{"compound": "titanium copper antimonide (Ti5CuSb2)", "space_group": "#140", "method": "r2SCAN", "magnetic moment per atom [μB per atom]": 0.00}
{"compound": "Mg-Ir-Cu compound Mg2IrCu3", "space_group": "#166", "method": "r2SCAN", "magnetic moment per atom [μB per atom]": 0.00}
{"compound": "FeSbTe", "space_group": "#14", "method": "r2SCAN+rVV10", "magnetic moment per atom [μB per atom]": 0.00}
{"compound": "Pb16MgZn3Ti4Nb8O48", "space_group": "Cm", "method": "r2SCAN", "magnetic moment per atom [μB per atom]": 0.00}
{"compound": "Sr2ScGaO5", "space_group": "Ima2", "method": "HSE06", "magnetic moment per atom [μB per atom]": 0.00}
{"compound": "GaAs", "space_group": "I4/mmm", "method": "r2SCAN+rVV10", "magnetic moment per atom [μB per atom]": 0.00}
{"compound": "lanthanum thallium nitride (La7Tl3N2)", "space_group": "#65", "method": "r2SCAN", "magnetic moment per atom [μB per atom]": 0.00}
{"compound": "La-Ni-Zn compound LaNi2Zn3", "space_group": "#191", "method": "r2SCAN", "magnetic moment per atom [μB per atom]": 0.00}
{"compound": "GaAlP2S8", "space_group": "#16", "method": "r2SCAN+rVV10", "magnetic moment per atom [μB per atom]": 0.00}
{"compound": "K2Zn3O4", "space_group": "C2/c", "method": "r2SCAN", "magnetic moment per atom [μB per atom]": 0.00}
{"compound": "titanium vanadium oxide (TiV2O4)", "space_group": "#2", "method": "r2SCAN+U+rVV10", "magnetic moment per atom [μB per atom]": 0.00}
{"compound": "InMo7(P2O7)8", "space_group": "#2", "method": "r2SCAN+U", "magnetic moment per atom [μB per atom]": 0.16}